When a film of Y on Cd2SeTe(001) is calculated with r²SCAN, the interface energy is -3.37 J/m².
We ran r²SCAN on a film of NbC on CdSe(0001) and found that its interface energy is 0.0422 J/m².
When Ir2Si on SiGe(001) is calculated with r²SCAN, the interface energy is 0.0915 J/m².
We ran r²SCAN on a film of Sr on BeTe(001) and found that its interface energy is -2.33 J/m².
We ran r²SCAN on the Cu/W interface and found that its interface energy is 1.34 J/m² and its work of separation is 3.78 J/m².
When PdSi on InGaAs2(001) is calculated with r²SCAN, the interface energy is 0.769 J/m².
When a film of Sr on GaP(110) is calculated with r²SCAN, the interface energy is -1.52 J/m².
When a film of PtSi on BeTe(001) is calculated with r²SCAN, the interface energy is 0.995 J/m².